trigonal SnAg2H6 (P-3m1) | PBEsol | ΔEf: 0.43 eV per atom
orthorhombic HgCdS2 (Pmn2_1) | PET-OMat-S (machine-learned potential) | mean κ_lat (T = 300 K): 1.592 W/(m·K) | isotopically pure lattice thermal conductivity κ_pure at 300 K, averaged over x, y and z: 1.604 W/(m·K)
hexagonal MnSi2 (P6_422), same cell size and shape as VSi2 | PBEsol | magnetization M: 0.33 μB/atom
tetragonal ThGeSe (I4/mmm) | r2SCAN | cell parameter a: 4.061 Å | unit-cell parameter c: 17.64 Å | ρ_calc: 8.760 g/cm3 | mean nearest-neighbour distance: 2.981 Å | average distance from Ge to its 8 nearest neighbors: 2.983 Å [measured: ThGeSe (phase not stated): density = 8.91 g/cm³ (tetragonal, calculated from lattice parameters)]
hexagonal NiBaO3 (P6_3mc), biaxially strained by +2% in the (0001) plane | HSE06 | calculated direct gap Eg,dir: 3.190 eV
tetragonal MgB2GeN4 (I-42m), under 8 GPa pressure | r2SCAN | cell parameter a: 3.969 Å | unit-cell parameter c: 8.342 Å | ρ_calc: 4.413 g/cm3 | mean nearest-neighbour distance: 1.695 Å | minimum first-shell distance around B: 1.633 Å | longest B bond length in the first coordination shell: 1.633 Å
cubic AlAgPtCu (F-43m) | r2SCAN | mean atomic volume: 14.6 Å³ per atom
orthorhombic Sr8Sb3As (Amm2) | MACE-MPA-0 (machine-learned potential) | shear sound speed (polycrystalline): 2.039 km s⁻¹ | Debye characteristic temperature from elastic data: 202.3 K
rhombohedral SnBi2SrO6 (R3), under 4 GPa pressure | WC | mean atomic volume: 15.1 Å³ per atom
Ni5AuSn6 (R-3) | PBEsol (remark: without LO-TO splitting) | highest-frequency Γ mode without LO–TO splitting: 258 cm-1
FeSi (Pm-3m), +2% biaxial strain in the (110) plane, other dimensions held | HSE06 | strain energy per atom: 15.49 meV per atom | mean in-plane normal stress in the tension-positive convention: 11.69 GPa
rhombohedral Os4Si3Ge (R3), same cell size and shape as V4Si3Ge | PET-OMAD-S (machine-learned potential) | lowest optical phonon frequency at Γ (imaginary shown as negative): 89.82 cm-1
rhombohedral AlYCO (R-3m) | HSE06 | calculated energy band gap: 1.27 eV
Y4SnGe3 (Cm) | MACE-MPA-0 (machine-learned potential) | ΔEf: -0.85 eV per atom
monoclinic HgAgPSe4 (Pc) | PBEsol (remark: doubtful) | static dielectric constant κ: 16.0
orthorhombic CuCo2Mg3 (Cmmm) | PET-OMat-S (machine-learned potential) | K0: 84 GPa
rhombohedral Sn2Au2InCu (R3m) | MACE-MPA-0 (machine-learned potential) | lowest optical phonon frequency at Γ (imaginary shown as negative): 21.07 cm-1
trigonal In3PAsSb (P3m1) | SCAN | calculated energy band gap: 0.00 eV
chalcopyrite GaAgSe2 (I-42d) | PET-OMAD-S+D3(BJ) (machine-learned potential) | lowest optical phonon frequency at Γ (imaginary shown as negative): 12.15 cm-1
rhombohedral SrGe2 (R-3m) | optPBE-vdW | lowest optical phonon frequency at Γ (imaginary shown as negative): 98.30 cm-1
rhombohedral Ti2WHfC4 (R3m) | HSE03 | calculated energy band gap: 0.00 eV
cubic FeNb3 (Fm-3m) | PBEsol | mean atomic volume: 15.5 Å³ per atom
half-Heusler CoZrAs, biaxially strained by +1.2% in the (001) plane | HSE06 | lowest optical phonon frequency at Γ (imaginary shown as negative): 215.1 cm-1
CsKLi2Sn2S4 (Cm) | r2SCAN (remark: doubtful: the cell and its end members may not have kept one structure) | energy of mixing ΔE_mix (reference states: KLiSnS2 and CsLiSnS2, both in space group C2/m): 11.89 meV per atom
monoclinic BiLu2AsO8 (C2) | PBEsol (remark: without LO-TO splitting) | highest-frequency Γ mode without LO–TO splitting: 750 cm-1
monoclinic In2Cu2MgS5 (Cm), biaxially strained by +4.5% in the (010) plane | PBEsol | mean atomic volume: 22.3 Å³ per atom
tetragonal Zn2SiO4 (I-42d), under 9 GPa pressure | DD-r²SCANH | calculated energy band gap: 6.75 eV [measured: Zn2SiO4 (willemite, R-3) at ambient pressure: band gap = 5.4 eV]
trigonal MoZrS3Te (P3m1) | rVV10 | mean atomic volume: 22.0 Å³ per atom
monoclinic InAsS (P2_1/m), uniaxially strained by +0.8% along [100] | r2SCAN (remark: without LO-TO splitting) | highest-frequency Γ mode without LO–TO splitting: 295 cm-1
tetragonal HgRuMo (I4mm), same cell size and shape as MoRuAu | HSE12s (remark: without LO-TO splitting) | highest-frequency Γ mode without LO–TO splitting: 249 cm-1
trigonal PtTi2S4Se2 (P3m1) | r²SCAN+D3(BJ) | ΔEf: -1.15 eV per atom
Au2CaSnSe2Te2 (C2) | LDA | harmonic average of the effective mass of holes over crystal directions: 0.789 m0